DFT results

Within HISS, Mg2La3Pt2AuIn (space group Amm2, orthorhombic) is found to have a density of electronic states g(E) within roughly 0.2 eV on either side of the Fermi level of 0.555 states/eV per atom.
Within TM, Ru2CoNiAl4(100) (space group I4/mmm, tetragonal) (10.4 Å thin film) is found to have a density of electronic states g(E) within roughly 0.2 eV on either side of the Fermi level of 0.625 states/eV per atom.
Within r2SCAN, a (010) film of MoPt5 (about 12 Å thick, with Au for the outermost Pt) is found to have a density of electronic states g(E) within roughly 0.2 eV on either side of the Fermi level of 0.663 states/eV per atom.
A (110) film of MgMnAu2 (approximately 9 Å thick) was studied in HSE06, where its density of electronic states g(E) within roughly 0.2 eV on either side of the Fermi level equals 0.355 states/eV per atom, its spin polarization around the Fermi energy equals -11.01 % and its max. atomic spin moment m_s equals 4.568 μB.
Within r2SCAN-L, TiMo2Al(110) (space group F-43m, cubic) (11.0 Å thin film) is found to have a density of electronic states g(E) within roughly 0.2 eV on either side of the Fermi level of 0.745 states/eV per atom.
Within r2SCAN, the (100) surface of YFePdSi2 (space group I-4m2) (11.8 Å film) (remark: doubtful) is found to have a density of electronic states g(E) within roughly 0.2 eV on either side of the Fermi level of 0.562 states/eV per atom, a spin polarization around the Fermi energy of -6.19 % and a max. atomic spin moment m_s of 2.240 μB.
The (100) surface of SrCuZn2Ga (space group Imm2) (8.5 Å film) was studied in vdW-DF3-opt1, where its density of electronic states g(E) within roughly 0.2 eV on either side of the Fermi level equals 0.572 states/eV per atom.
Hf2Zr3N4 (space group P-3m1, trigonal) was studied in HISS, where its density of electronic states g(E) within roughly 0.2 eV on either side of the Fermi level equals 0.300 states/eV per atom.